{"compound": "NiV2F12", "space_group": "#2", "system": "atomically thin sheet, 2L", "method": "r²SCAN", "electron affinity [eV]": 6.97}
{"compound": "Cu2HfSSe2(0 0 1) slab", "space_group": "#12", "system": "thickness t = 19.9 Å", "method": "GGA-PBEsol", "electron affinity [eV]": 4.05}